Within r²SCAN, AgLa2Pd4Sb3 (P-4m2, tetragonal) is found to have a La 5d contribution to N(E_F) in states per eV per La atom of 0.49, a La 4f contribution to N(E_F) in states per eV per La atom of 0.088, a Pd 4d contribution to N(E_F) in states per eV per Pd atom of 0.20, an Ag 4d contribution to N(E_F) in states per eV per Ag atom of 0.036, a Sb 5s contribution to N(E_F) in states per eV per Sb atom of 0.020 and a Sb 5p contribution to N(E_F) in states per eV per Sb atom of 0.31.

Pd3Y2Zn5 (C2/c, monoclinic) was studied in r²SCAN, where its Y 4d contribution to N(E_F) in states per eV per Y atom equals 0.81, its Pd 4d contribution to N(E_F) in states per eV per Pd atom equals 0.12 and its Zn 3d contribution to N(E_F) in states per eV per Zn atom equals 0.007.

Within r²SCAN, AgGa2MgSc4 (R-3m, rhombohedral) is found to have a Sc 3d contribution to N(E_F) in states per eV per Sc atom of 1.22, an Ag 4d contribution to N(E_F) in states per eV per Ag atom of 0.12, a Ga 4s contribution to N(E_F) in states per eV per Ga atom of 0.012 and a Ga 4p contribution to N(E_F) in states per eV per Ga atom of 0.070.

Within r²SCAN, Ag2CuGaSe4 (I-4, tetragonal) is found to have an Ag 4d contribution to N(E_F) in states per eV per Ag atom of 0.45, a Cu 3d contribution to N(E_F) in states per eV per Cu atom of 0.96, a Ga 4s contribution to N(E_F) in states per eV per Ga atom of 0.012, a Ga 4p contribution to N(E_F) in states per eV per Ga atom of 0.054 and a Se 4p contribution to N(E_F) in states per eV per Se atom of 1.15.

Sc5Mg2NiPd2 (P4/mbm) was studied in r²SCAN, where its Sc 3d contribution to N(E_F) in states per eV per Sc atom equals 0.93, its Ni 3d contribution to N(E_F) in states per eV per Ni atom equals 0.37 and its Pd 4d contribution to N(E_F) in states per eV per Pd atom equals 0.087.

Within r²SCAN, AuRhTa2 (Pmmm, orthorhombic) is found to have a Ta 5d contribution to N(E_F) in states per eV per Ta atom of 0.85, a Rh 4d contribution to N(E_F) in states per eV per Rh atom of 0.37 and an Au 5d contribution to N(E_F) in states per eV per Au atom of 0.15.

Within r²SCAN, MnNiRhGa (F-43m) is found to have a Mn 3d contribution to N(E_F) in states per eV per Mn atom of 0.15, a Ni 3d contribution to N(E_F) in states per eV per Ni atom of 0.24, a Rh 4d contribution to N(E_F) in states per eV per Rh atom of 0.31, a Ga 4s contribution to N(E_F) in states per eV per Ga atom of 0.029 and a Ga 4p contribution to N(E_F) in states per eV per Ga atom of 0.22.

AuZn (P213) was studied in r²SCAN, where its Au 5d contribution to N(E_F) in states per eV per Au atom equals 0.059 and its Zn 3d contribution to N(E_F) in states per eV per Zn atom equals 0.006.

P2PuZn2 (P-3m1, trigonal) was studied in r²SCAN, where its Pu 6d contribution to N(E_F) in states per eV per Pu atom equals 0.18, its Pu 5f contribution to N(E_F) in states per eV per Pu atom equals 0.59, its Zn 3d contribution to N(E_F) in states per eV per Zn atom equals 0.003 and its P 3p contribution to N(E_F) in states per eV per P atom equals 0.039.

CoCuSi2Zr (I-4m2, tetragonal) was studied in r²SCAN, where its Zr 4d contribution to N(E_F) in states per eV per Zr atom equals 0.46, its Co 3d contribution to N(E_F) in states per eV per Co atom equals 0.64, its Cu 3d contribution to N(E_F) in states per eV per Cu atom equals 0.090 and its Si 3p contribution to N(E_F) in states per eV per Si atom equals 0.063.

Within r²SCAN, ordered ZrVGe0.5Si0.5 (P4mm, tetragonal) is found to have a Zr 4d contribution to N(E_F) in states per eV per Zr atom of 0.46, a V 3d contribution to N(E_F) in states per eV per V atom of 0.71, a Ge 4s contribution to N(E_F) in states per eV per Ge atom of 0.003, a Ge 4p contribution to N(E_F) in states per eV per Ge atom of 0.056 and a Si 3p contribution to N(E_F) in states per eV per Si atom of 0.048.

La5BiSe4 (Immm) was studied in r²SCAN+rVV10, where its La 5d contribution to N(E_F) in states per eV per La atom equals 0.80, its La 4f contribution to N(E_F) in states per eV per La atom equals 0.19, its Bi 6s contribution to N(E_F) in states per eV per Bi atom equals 0.004, its Bi 6p contribution to N(E_F) in states per eV per Bi atom equals 0.12 and its Se 4p contribution to N(E_F) in states per eV per Se atom equals 0.062.